Computed values

Calculations on Ta$_{2}$NbSe$_{4}$S$_{2}$ in #156 with r2SCAN+rVV10 yield a net magnetic moment μ of 0.26 Bohr magnetons per atom.
With r²SCAN, we obtain for Na4Ag3PbF12 in Im-3 a net magnetic moment μ of 0.15 Bohr magnetons per atom.
Calculations on SrCuNiF$_{6}$ in #5 with r2SCAN+U yield a net magnetic moment μ of 0.33 Bohr magnetons per atom.
Calculations on KRhNpSe$_{3}$ in #11 with r2SCAN+rVV10 yield a net magnetic moment μ of 0.00 Bohr magnetons per atom.
With r2SCAN+U, we obtain for Fr$_{2}$K$_{4}$Fe$_{2}$O$_{5}$ in #12 a net magnetic moment μ of 0.00 Bohr magnetons per atom.
With r²SCAN, we obtain for PuGa$_{4}$ in #74 a net magnetic moment μ of 0.00 Bohr magnetons per atom.
With r2SCAN+U+rVV10, we obtain for Ni(AsF$_{6}$)$_{2}$ in #2 a net magnetic moment μ of 0.00 Bohr magnetons per atom.
Calculations on Fe$_{3}$Rh$_{12}$Zn in #123 with r²SCAN yield a net magnetic moment μ of 0.00 Bohr magnetons per atom.
Calculations on AcNbVO$_{6}$ in #5 with r2SCAN+U yield a net magnetic moment μ of 0.11 Bohr magnetons per atom.
Calculations on Nb$_{14}$VSn in #123 with r²SCAN yield a net magnetic moment μ of 0.00 Bohr magnetons per atom.
Calculations on UTe2Cl2 in C2/m with r2SCAN+rVV10 yield a net magnetic moment μ of 0.00 Bohr magnetons per atom.
Calculations on Mn$_{5}$Fe$_{5}$Ga$_{2}$ in #12 with r²SCAN yield a net magnetic moment μ of 1.86 Bohr magnetons per atom.
With r2SCAN+U, we obtain for Ce3NpO8 in R-3m a net magnetic moment μ of 0.25 Bohr magnetons per atom.
Calculations on C7H6N4NiS2 in P21/c with r2SCAN+rVV10 yield a net magnetic moment μ of 0.00 Bohr magnetons per atom.
Calculations on Rb2NiBr5 in I4mm with r2SCAN+U+rVV10 yield a net magnetic moment μ of 0.12 Bohr magnetons per atom.
Calculations on MnO(SeO$_{4}$) in #15 with r2SCAN+U yield a net magnetic moment μ of 0.00 Bohr magnetons per atom.
With r²SCAN, we obtain for LaSc$_{3}$ in #187 a net magnetic moment μ of 0.00 Bohr magnetons per atom.
Calculations on ScCo$_{4}$Ge$_{2}$ in #136 with r²SCAN yield a net magnetic moment μ of 0.89 Bohr magnetons per atom.
Calculations on TlMgFe$_{2}$Cl$_{8}$ in #2 with r2SCAN+U+rVV10 yield a net magnetic moment μ of 0.75 Bohr magnetons per atom.
Calculations on KMn$_{5}$Br$_{12}$ in #12 with r2SCAN+U+rVV10 yield a net magnetic moment μ of 1.33 Bohr magnetons per atom.
With r2SCAN+U, we obtain for MnCr$_{2}$IrO$_{8}$ in #65 a net magnetic moment μ of 0.50 Bohr magnetons per atom.
Calculations on GdInTeSe in #160 with r2SCAN+rVV10 yield a net magnetic moment μ of 0.00 Bohr magnetons per atom.
Calculations on AgCrNpO$_{6}$ in #163 with r2SCAN+U yield a net magnetic moment μ of 0.22 Bohr magnetons per atom.
With r2SCAN+U, we obtain for Li4CuTeO6 in C2 a net magnetic moment μ of 0.00 Bohr magnetons per atom.